A Ga atom (bonded to 4 O; 3.81 Å from the defect) at an O vacancy (charge +2; the missing O was bonded to 1 In, 1 Ga and 1 Zn; nearest metals In at 1.8 Å, Zn at 2.1 Å, Ga at 2.5 Å, Zn at 2.8 Å and Zn at 3.1 Å) in InGaZnO₄ (amorphous, low density, 5.24 g/cm³) was studied in LAK on r²SCAN geometries (remark: such values missed their lab check; a learned potential made the glass; includes a lasting rearrangement of the glass), where its gallium-71 quadrupolar coupling C_Q equals 22.6 MHz.